Calculated properties

rMGGAC run on SeTeZr [I212121] finished: median photon energy of the optical transitions = 4.221 eV
PBEsol run on Al2As3Ga2N [P-4m2], +2.25% equibiaxial strain in (001), other strain components zero finished: median photon energy of the optical transitions = 3.939 eV, total energy per atom referenced to zero strain = 11.19 meV atom⁻¹, average in-plane stress (σ_xx + σ_yy)/2 (tensile > 0) = 3.932 GPa
r²SCAN run on wurtzite GaAs [P63mc], +5.4% shear strain between [0001] and [1-100] finished: median photon energy of the optical transitions = 4.125 eV, total energy per atom referenced to zero strain = 7.864 meV atom⁻¹, σ_shear = 2.053 GPa
evGW0@r2SCAN run on Ca3Ga2O6 [I4/mmm] finished: median photon energy of the optical transitions = 10.93 eV
rev-vdW-DF2 run on F2Li2Pb2STe [P4mm] finished: median photon energy of the optical transitions = 4.395 eV, hole effective mass (harmonic mean over directions) = 0.464 m_0
BEEF-vdW run on calcium stannate (CaSnO3) [R-3], under +1.5% shear between [1-100] and [11-20] finished: median photon energy of the optical transitions = 8.769 eV
TASK run on Cd2PbRb2Se4 [C2/m], at 2 GPa finished: median photon energy of the optical transitions = 5.927 eV
r²SCAN run on Cl5Rb2Tl [I4mm], in the Cs2TlCl5 lattice finished: median photon energy of the optical transitions = 9.012 eV